Relaxed structures from a DFT study of interstitial Ag at the Te core of the Frank partial of interstitial type in CdTe (F-43m)

They can include metastable forms and reference structures, such as a clean host or a free molecule. Learned potentials proposed many of the starting structures, and made any amorphous part.

The defect in the dipole's cell (AgCd312Te312, net moment 1 μB), relaxed in r2SCAN:
625
Lattice="24.1519 -24.6526 0.0031 23.9229 24.6526 -0.1369 0 0 18.5481" pbc="T T T"
Te 22.614 -0.46 -0.053
Cd 41.633 2.27 -0.066
Te 33.549 3.31 -0.065
Cd 35.853 5.057 -0.061
Te 19.86 7.129 -0.055
Te 28.052 7.076 -0.08
Cd 22.589 8 -0.066
Cd 30.727 8.095 -0.106
Cd 38.487 9.291 -0.135
Te 22.666 10.85 -0.09
Te 30.766 10.97 -0.118
Cd 25.361 11.775 -0.104
Cd 17.397 12.169 -0.071
Cd 27.92 -18.445 -0.015
Te 27.919 -15.626 -0.019
Cd 30.612 -14.786 -0.015
Cd 22.639 -14.667 -0.02
Te 14.683 -12.516 0.012
Te 30.626 -11.969 -0.023
Te 22.636 -11.833 -0.026
Cd 33.391 -11.353 -0.023
Cd 25.307 -10.865 -0.027
Te 33.35 -8.502 -0.029
Cd 12.038 -8.145 -0.012
Te 25.34 -8.024 -0.033
Cd 36.128 -7.959 -0.015
Cd 19.926 -7.165 -0.031
Cd 28.046 -7.132 -0.031
Te 12.223 -5.313 -0.013
Te 36.074 -5.081 0.027
Te 19.951 -4.304 -0.045
Te 28.101 -4.28 -0.029
Cd 30.841 -3.444 -0.024
Cd 22.631 -3.318 -0.039
Te 30.858 -0.556 0.008
Cd 17.025 0.267 -0.028
Cd 33.581 0.344 -0.011
Cd 25.338 0.444 -0.032
Te 17.049 3.301 -0.034
Te 25.321 3.298 -0.045
Cd 19.778 4.248 -0.042
Cd 28.042 4.218 -0.05
Te 9.01 5.093 -0.01
Te 11.846 8.527 0.005
Cd 14.683 8.745 -0.037
Te 14.621 11.615 -0.035
Cd 11.704 5.768 0.152
Cd 37.711 1.989 1.032
Cd 40.473 -1.38 2.024
Cd 13.279 -0.21 2.004
Te 7.813 1.485 2.014
Te 43.091 -2.352 2.124
Te 40.218 -5.819 2.187
Cd 42.968 -5.159 2.175
Cd 10.731 -4.662 2.247
Te 16.015 -4.662 2.231
Cd 7.882 -1.288 2.24
Te 40.295 1.402 2.223
Cd 5.153 2.397 2.228
Cd 45.526 2.386 2.166
Cd 32.143 4.271 2.248
Te 37.391 4.507 2.233
Cd 39.946 5.767 2.155
Te 23.968 7.069 2.249
Te 32.112 7.176 2.212
Cd 26.673 8.005 2.236
Cd 34.564 8.685 2.162
Te 26.726 10.855 2.215
Te 18.623 11.049 2.25
Te 34.694 11.535 2.181
Cd 21.356 11.842 2.231
Cd 29.393 11.873 2.199
Te 21.393 14.681 2.205
Te 29.442 14.728 2.185
Cd 24.084 15.582 2.195
Cd 32.021 15.941 2.175
Cd 16.069 16.018 2.222
Te 24.091 18.415 2.175
Cd 26.742 19.399 2.18
Cd 24.107 23.231 2.159
Te 24.242 -23.251 2.336
Te 21.392 -19.451 2.306
Cd 24.017 -18.434 2.309
Te 16.008 -16.067 2.311
Te 31.913 -15.784 2.296
Te 23.965 -15.608 2.302
Cd 18.602 -14.896 2.295
Cd 26.627 -14.653 2.306
Te 34.679 -12.383 2.309
Te 18.648 -12.061 2.287
Te 26.632 -11.822 2.296
Cd 13.283 -11.723 2.325
Cd 29.337 -10.962 2.301
Cd 21.265 -10.931 2.289
Te 37.413 -9.067 2.297
Te 13.411 -8.874 2.341
Te 21.307 -8.083 2.281
Te 29.362 -8.122 2.292
Cd 15.943 -7.522 2.273
Cd 32.109 -7.367 2.284
Cd 23.98 -7.091 2.284
Te 8.159 -5.874 2.3
Te 32.139 -4.5 2.297
Te 24.021 -4.241 2.276
Cd 18.578 -3.389 2.285
Cd 26.732 -3.332 2.287
Te 2.82 -2.417 2.321
Te 10.722 -1.763 2.251
Te 34.904 -0.881 2.346
Te 18.528 -0.506 2.279
Te 26.75 -0.477 2.285
Cd 29.475 0.422 2.321
Cd 21.228 0.467 2.268
Te 21.18 3.329 2.285
Te 29.446 3.287 2.269
Cd 23.918 4.217 2.274
Cd 15.961 4.526 2.291
Te 5.057 5.214 2.29
Cd 7.731 6.064 2.306
Te 15.798 7.455 2.291
Cd 18.572 8.19 2.266
Cd 13.331 12.721 2.286
Cd 34.921 -3.822 2.36
Te 13.005 4.51 2.401
Cd 10.523 9.439 2.357
Te 11.589 2.104 2.451
Cd 37.064 0.028 4.029
Cd 9.131 2.387 4.301
Te 39.032 -2.057 4.353
Cd 44.368 -1.425 4.449
Te 14.588 -0.903 4.424
Cd 38.899 -4.843 4.508
Cd 14.676 -3.786 4.545
Te 44.26 1.383 4.462
Te 41.38 5.078 4.48
Te 35.965 7.908 4.475
Cd 30.731 8.1 4.529
Cd 38.488 9.277 4.49
Te 22.677 10.86 4.549
Te 30.769 10.976 4.517
Cd 25.372 11.787 4.533
Cd 33.299 12.326 4.497
Te 25.416 14.63 4.514
Te 17.362 14.99 4.54
Cd 28.078 15.62 4.504
Cd 20.106 15.693 4.522
Te 20.11 18.512 4.491
Te 28.085 18.462 4.494
Cd 22.79 19.401 4.489
Te 22.842 22.228 4.466
Cd 25.555 -22.252 4.631
Te 25.316 -19.428 4.617
Cd 20.07 -18.522 4.621
Cd 27.957 -18.463 4.625
Te 19.999 -15.709 4.616
Te 27.931 -15.642 4.619
Cd 30.629 -14.816 4.631
Cd 22.632 -14.661 4.616
Te 14.693 -12.53 4.621
Te 30.627 -11.99 4.614
Te 22.629 -11.828 4.612
Cd 33.378 -11.323 4.614
Cd 17.251 -11.242 4.604
Cd 25.301 -10.86 4.612
Te 9.503 -9.475 4.635
Te 33.346 -8.481 4.607
Te 17.346 -8.392 4.576
Te 25.336 -8.019 4.606
Cd 36.129 -7.958 4.621
Cd 19.936 -7.178 4.601
Cd 28.043 -7.126 4.609
Cd 6.771 -5.104 4.63
Te 19.973 -4.316 4.593
Te 28.098 -4.274 4.609
Cd 30.839 -3.443 4.616
Cd 22.649 -3.317 4.596
Te 6.777 -2.27 4.626
Cd 4.085 -1.391 4.619
Te 30.856 -0.555 4.646
Te 22.645 -0.46 4.58
Cd 33.582 0.341 4.624
Cd 25.363 0.449 4.604
Cd 17.153 0.458 4.603
Te 4.061 1.429 4.635
Cd 41.61 2.278 4.555
Te 25.332 3.302 4.589
Te 33.546 3.308 4.572
Cd 28.051 4.224 4.586
Cd 19.783 4.266 4.612
Cd 35.852 5.048 4.572
Te 9.071 5.151 4.603
Te 19.873 7.143 4.584
Te 28.056 7.081 4.552
Cd 22.6 8.01 4.567
Te 11.846 8.371 4.643
Cd 14.659 8.732 4.637
Te 14.604 11.601 4.601
Cd 17.381 12.158 4.57
Cd 12.013 -8.076 4.652
Te 12.111 -5.185 4.682
Te 36.074 -5.078 4.661
Te 17.035 3.383 4.669
Cd 11.109 -1.783 4.913
Cd 11.871 5.565 4.911
Cd 37.71 1.986 5.714
Cd 40.474 -1.379 6.666
Ag 13.16 -0.935 6.712
Te 40.222 -5.816 6.824
Cd 42.971 -5.157 6.813
Te 16.042 -4.712 6.846
Te 43.092 -2.351 6.767
Cd 45.51 2.388 6.764
Cd 39.95 5.775 6.795
Te 32.109 7.172 6.847
Cd 34.563 8.674 6.794
Te 34.689 11.523 6.812
Cd 29.396 11.871 6.836
Te 21.4 14.693 6.841
Te 29.438 14.726 6.827
Cd 24.091 15.59 6.831
Cd 32.022 15.919 6.825
Te 24.093 18.422 6.807
Cd 26.744 19.402 6.806
Cd 24.114 23.219 6.775
Te 24.223 -23.264 6.896
Te 21.392 -19.449 6.933
Cd 24.018 -18.435 6.923
Te 16.002 -16.059 6.948
Te 31.941 -15.815 6.929
Te 23.964 -15.608 6.93
Cd 18.599 -14.894 6.933
Cd 26.625 -14.653 6.931
Te 34.68 -12.365 6.924
Te 18.642 -12.058 6.928
Cd 13.287 -11.759 6.93
Te 26.631 -11.822 6.928
Cd 29.338 -10.964 6.929
Cd 21.26 -10.93 6.931
Te 37.416 -9.061 6.933
Te 13.43 -8.914 6.93
Te 21.301 -8.082 6.925
Te 29.36 -8.125 6.927
Cd 15.965 -7.567 6.895
Cd 32.107 -7.375 6.934
Cd 23.975 -7.089 6.925
Te 32.134 -4.507 6.937
Te 24.02 -4.239 6.921
Cd 18.585 -3.388 6.905
Cd 26.731 -3.331 6.929
Te 2.831 -2.415 6.927
Te 18.572 -0.5 6.89
Te 26.748 -0.475 6.933
Cd 21.265 0.472 6.897
Te 40.311 1.404 6.864
Te 8.2 1.553 6.874
Cd 5.47 2.384 6.911
Te 21.202 3.334 6.919
Te 29.444 3.287 6.909
Cd 23.934 4.224 6.909
Cd 32.141 4.268 6.887
Te 37.392 4.521 6.872
Te 5.089 5.189 6.931
Te 23.98 7.075 6.881
Te 15.838 7.49 6.933
Cd 26.683 8.008 6.871
Cd 18.588 8.207 6.91
Cd 10.546 9.465 6.93
Te 26.73 10.857 6.851
Te 18.637 11.067 6.886
Cd 21.366 11.855 6.868
Cd 13.335 12.726 6.925
Cd 16.072 16.021 6.857
Te 8.159 -5.896 6.956
Cd 34.916 -3.833 6.998
Cd 7.949 -1.233 6.951
Te 34.887 -0.893 6.986
Cd 29.475 0.421 6.961
Te 12.863 3.975 6.958
Cd 15.608 4.57 6.956
Cd 7.764 6.017 6.961
Cd 10.703 -4.655 7.117
Te 10.686 -1.821 7.603
Cd 37.057 0.023 8.643
Te 14.793 -1.067 8.921
Te 39.024 -2.059 8.989
Cd 11.89 5.608 9.019
Cd 38.896 -4.847 9.143
Cd 44.384 -1.421 9.083
Te 3.975 1.427 9.13
Te 44.287 1.388 9.089
Te 41.388 5.075 9.115
Te 35.962 7.912 9.114
Cd 38.482 9.291 9.128
Cd 33.297 12.297 9.139
Cd 28.072 15.618 9.147
Te 20.12 18.524 9.128
Te 28.06 18.457 9.131
Cd 22.802 19.413 9.127
Te 22.862 22.24 9.1
Cd 25.483 -22.24 9.188
Te 25.297 -19.418 9.242
Cd 27.94 -18.458 9.235
Te 27.935 -15.638 9.239
Cd 30.635 -14.809 9.23
Cd 22.634 -14.666 9.249
Te 30.631 -11.986 9.243
Te 22.629 -11.832 9.248
Cd 17.241 -11.244 9.246
Cd 25.302 -10.864 9.247
Te 33.348 -8.506 9.248
Te 17.335 -8.394 9.228
Te 25.335 -8.023 9.243
Cd 19.923 -7.171 9.242
Cd 28.042 -7.131 9.247
Te 19.957 -4.307 9.231
Te 28.099 -4.279 9.248
Cd 14.72 -3.906 9.215
Cd 22.636 -3.313 9.237
Te 6.713 -2.286 9.243
Te 22.622 -0.456 9.24
Cd 25.345 0.446 9.25
Cd 17.204 0.46 9.223
Cd 41.634 2.275 9.194
Te 25.325 3.3 9.233
Te 33.547 3.308 9.21
Te 17.039 3.39 9.22
Cd 28.046 4.219 9.227
Cd 19.775 4.276 9.226
Cd 35.851 5.053 9.212
Te 28.052 7.076 9.192
Te 19.898 7.153 9.22
Cd 22.619 8.013 9.202
Cd 30.728 8.089 9.168
Te 11.851 8.42 9.214
Cd 14.669 8.748 9.245
Te 22.685 10.865 9.185
Te 30.764 10.963 9.155
Te 14.615 11.622 9.239
Cd 25.377 11.787 9.17
Cd 17.391 12.176 9.199
Te 25.412 14.63 9.151
Te 17.37 15.007 9.177
Cd 20.115 15.705 9.159
Cd 20.076 -18.52 9.254
Te 19.998 -15.706 9.253
Te 14.675 -12.517 9.261
Cd 33.393 -11.357 9.262
Te 9.5 -9.515 9.277
Cd 12.057 -8.228 9.289
Cd 36.126 -7.962 9.258
Te 12.232 -5.399 9.339
Cd 6.741 -5.109 9.264
Te 36.071 -5.083 9.301
Cd 30.838 -3.443 9.255
Cd 4.045 -1.388 9.26
Te 30.856 -0.555 9.286
Cd 33.582 0.342 9.267
Te 9.09 5.103 9.26
Cd 9.328 2.3 9.433
Cd 37.715 1.988 10.315
Te 11.847 1.852 10.761
Cd 13.304 -0.589 11.178
Cd 40.472 -1.378 11.297
Cd 42.968 -5.156 11.447
Te 43.091 -2.349 11.394
Cd 45.535 2.387 11.397
Cd 39.947 5.773 11.423
Cd 34.562 8.666 11.44
Te 24.099 18.433 11.448
Cd 24.113 23.237 11.421
Te 24.253 -23.245 11.526
Te 40.219 -5.819 11.461
Te 16.056 -4.739 11.55
Te 7.648 1.442 11.511
Te 40.306 1.405 11.49
Cd 5.022 2.421 11.533
Te 29.444 3.285 11.547
Cd 23.91 4.217 11.548
Cd 32.141 4.264 11.525
Te 37.392 4.51 11.506
Te 13.071 4.742 11.472
Cd 7.734 6.07 11.527
Te 23.973 7.069 11.527
Te 32.107 7.168 11.488
Cd 26.677 8.001 11.512
Cd 18.654 8.271 11.539
Te 26.725 10.851 11.49
Te 18.664 11.117 11.523
Te 34.689 11.512 11.459
Cd 21.395 11.881 11.505
Cd 29.392 11.863 11.475
Te 21.411 14.714 11.48
Te 29.434 14.716 11.463
Cd 24.102 15.603 11.471
Cd 32.013 15.92 11.458
Cd 16.066 16.017 11.495
Cd 26.75 19.415 11.452
Te 21.391 -19.45 11.57
Te 29.198 -19.421 11.563
Cd 24.016 -18.434 11.565
Te 16.001 -16.061 11.579
Te 31.926 -15.779 11.555
Te 23.968 -15.608 11.565
Cd 18.597 -14.89 11.571
Cd 26.633 -14.658 11.558
Te 34.685 -12.434 11.567
Te 18.635 -12.054 11.571
Cd 13.292 -11.783 11.603
Te 26.634 -11.826 11.563
Cd 29.341 -10.97 11.564
Cd 21.256 -10.932 11.564
Te 37.41 -9.068 11.571
Te 13.433 -8.945 11.63
Te 21.297 -8.083 11.559
Te 29.363 -8.129 11.563
Cd 15.96 -7.59 11.565
Cd 32.11 -7.373 11.563
Cd 23.972 -7.092 11.56
Te 8.143 -5.908 11.581
Te 32.139 -4.505 11.573
Te 24.015 -4.242 11.556
Cd 34.921 -3.824 11.635
Cd 18.578 -3.386 11.555
Cd 26.726 -3.334 11.565
Te 2.829 -2.402 11.582
Cd 7.986 -1.323 11.567
Te 34.906 -0.882 11.624
Te 18.519 -0.501 11.571
Te 26.745 -0.479 11.569
Cd 29.471 0.419 11.599
Cd 21.219 0.468 11.562
Te 21.173 3.331 11.552
Cd 15.898 4.623 11.557
Te 15.913 7.567 11.555
Cd 10.563 9.368 11.574
Cd 13.325 12.722 11.557
Cd 10.734 -4.739 11.652
Te 10.736 -1.932 11.656
Cd 37.061 0.029 13.314
Te 39.035 -2.056 13.627
Cd 44.368 -1.417 13.717
Te 14.485 -1.009 13.721
Te 44.281 1.392 13.711
Te 22.844 22.24 13.729
Cd 38.901 -4.843 13.782
Cd 14.652 -3.831 13.835
Te 11.624 1.854 13.753
Cd 41.63 2.284 13.814
Te 33.547 3.304 13.848
Te 41.379 5.083 13.751
Cd 11.705 5.464 13.839
Te 28.051 7.076 13.832
Te 35.966 7.898 13.755
Cd 22.607 8.002 13.849
Cd 30.726 8.091 13.807
Cd 14.632 8.724 13.845
Cd 38.492 9.26 13.773
Te 22.681 10.855 13.824
Te 30.764 10.966 13.794
Cd 25.374 11.782 13.811
Cd 17.37 12.159 13.839
Cd 33.294 12.31 13.777
Te 25.412 14.626 13.79
Te 17.358 14.992 13.816
Cd 28.073 15.616 13.783
Cd 20.102 15.698 13.797
Te 20.11 18.518 13.764
Te 28.071 18.453 13.767
Cd 22.79 19.411 13.761
Cd 25.413 -22.243 13.889
Te 25.29 -19.416 13.888
Cd 20.069 -18.519 13.888
Cd 27.931 -18.448 13.889
Te 20 -15.706 13.887
Te 27.926 -15.629 13.885
Cd 30.628 -14.815 13.878
Cd 22.635 -14.663 13.883
Te 14.699 -12.549 13.913
Te 30.633 -11.988 13.881
Te 22.628 -11.829 13.883
Cd 33.394 -11.353 13.87
Cd 17.247 -11.239 13.899
Cd 25.302 -10.865 13.88
Te 9.501 -9.502 13.911
Te 33.35 -8.504 13.878
Te 17.338 -8.39 13.9
Te 25.334 -8.024 13.878
Cd 36.128 -7.96 13.896
Cd 19.927 -7.176 13.88
Cd 28.042 -7.132 13.879
Cd 6.761 -5.119 13.917
Te 36.076 -5.082 13.936
Te 19.962 -4.315 13.872
Te 28.097 -4.28 13.883
Cd 30.837 -3.447 13.89
Cd 22.637 -3.32 13.877
Te 6.753 -2.3 13.902
Cd 4.092 -1.395 13.902
Te 30.854 -0.559 13.921
Te 22.626 -0.463 13.873
Cd 33.579 0.338 13.899
Cd 17.016 0.37 13.869
Cd 25.346 0.445 13.885
Te 3.892 1.418 13.895
Cd 8.846 2.291 13.877
Te 25.322 3.299 13.865
Te 17.007 3.352 13.891
Cd 28.043 4.219 13.862
Cd 19.758 4.252 13.874
Cd 35.857 5.037 13.851
Te 8.923 5.119 13.887
Te 19.883 7.135 13.859
Te 11.823 8.324 13.908
Te 14.593 11.595 13.875
Cd 12.032 -8.151 13.95
Te 12.161 -5.319 13.998
Cd 11.489 -0.957 14.192
Cd 37.731 1.979 15.002
Cd 40.481 -1.377 15.937
Te 43.101 -2.346 16.04
Cd 45.47 2.388 16.049
Te 40.224 -5.816 16.099
Cd 42.974 -5.153 16.088
Te 40.34 1.407 16.13
Cd 39.956 5.771 16.074
Te 32.108 7.17 16.125
Cd 34.562 8.671 16.072
Te 26.728 10.853 16.129
Te 34.689 11.518 16.093
Cd 21.361 11.849 16.136
Cd 29.394 11.875 16.112
Te 21.392 14.686 16.114
Te 29.446 14.73 16.1
Cd 24.082 15.587 16.103
Cd 32.028 15.948 16.09
Cd 16.071 16.021 16.133
Te 24.081 18.419 16.082
Cd 26.734 19.394 16.079
Cd 24.097 23.224 16.05
Te 24.178 -23.26 16.2
Te 21.378 -19.448 16.208
Te 29.2 -19.415 16.219
Cd 24.003 -18.429 16.202
Te 16.007 -16.063 16.233
Te 31.915 -15.761 16.22
Te 23.962 -15.604 16.204
Cd 18.604 -14.897 16.211
Cd 26.625 -14.651 16.203
Te 34.684 -12.383 16.2
Te 18.646 -12.061 16.214
Cd 13.295 -11.779 16.226
Te 26.633 -11.821 16.2
Cd 29.34 -10.967 16.196
Cd 21.263 -10.931 16.206
Te 37.416 -9.064 16.21
Te 13.453 -8.941 16.242
Te 21.302 -8.083 16.201
Te 29.362 -8.128 16.198
Cd 15.947 -7.506 16.206
Cd 32.11 -7.383 16.198
Cd 23.976 -7.094 16.198
Te 8.192 -5.875 16.226
Te 15.996 -4.656 16.195
Te 32.135 -4.514 16.208
Te 24.018 -4.243 16.195
Cd 18.556 -3.392 16.178
Cd 26.728 -3.335 16.202
Te 2.806 -2.424 16.193
Cd 8.042 -1.353 16.218
Te 18.498 -0.511 16.167
Te 26.746 -0.479 16.205
Cd 29.472 0.42 16.234
Cd 21.197 0.455 16.175
Cd 5.123 2.425 16.221
Te 21.18 3.321 16.185
Te 29.442 3.285 16.182
Cd 23.916 4.213 16.182
Cd 32.14 4.266 16.161
Te 37.398 4.517 16.151
Cd 15.867 4.569 16.235
Cd 7.727 6.092 16.223
Te 23.971 7.066 16.169
Te 15.819 7.493 16.184
Cd 26.675 8.003 16.15
Cd 18.589 8.206 16.168
Cd 10.533 9.438 16.176
Te 18.629 11.062 16.156
Cd 13.334 12.724 16.196
Cd 10.705 -4.477 16.282
Cd 34.916 -3.837 16.27
Te 34.885 -0.898 16.259
Te 7.737 1.445 16.271
Te 12.939 4.588 16.369
Te 10.757 -1.696 16.725
Te 12.031 1.988 16.776
Cd 37.056 0.019 17.912
Te 14.475 -0.849 18.162
Te 39.031 -2.056 18.259
Cd 9.552 2.331 18.316
Cd 38.898 -4.843 18.416
Cd 44.384 -1.42 18.363
Te 44.288 1.389 18.393
Te 41.388 5.07 18.396
Te 35.966 7.915 18.391
Cd 33.296 12.317 18.411
Te 25.4 14.617 18.423
Cd 28.061 15.603 18.414
Cd 20.114 15.7 18.434
Te 28.044 18.439 18.404
Te 20.117 18.518 18.404
Cd 22.799 19.41 18.406
Te 22.86 22.238 18.383
Cd 25.382 -22.234 18.525
Te 25.279 -19.41 18.526
Cd 20.075 -18.525 18.537
Te 20.005 -15.712 18.529
Cd 17.242 -11.229 18.525
Te 9.504 -9.492 18.546
Te 17.335 -8.379 18.516
Cd 6.729 -5.141 18.518
Cd 14.64 -3.644 18.503
Te 6.668 -2.329 18.503
Cd 4.019 -1.411 18.524
Te 3.849 1.402 18.507
Te 17.369 14.999 18.453
